Formula	Case	Method	Remark	Binding energy of the Cu 2p3/2 photoemission line (zero at the Fermi level, calibrated using one measured line) [eV]	Cu 2p3/2 chemical shift referenced to the substrate's own Cu 2p3/2 line [eV]
pristine Cu(100)	surface Cu atom (bonded to H and 8 Cu, and to Si of the adsorbate; 0.1 Å above the adsorbate-free surface's top heavy atom) beside reacted SiH2I2 (split into SiH2 (on Cu) and 2 × I (on Cu)), surface coverage 0.99 nm⁻²	PBEsol ΔSCF on r2SCAN+rVV10 geometries	its lab check passed, but had no case like this; other products may be lower	933.09	0.28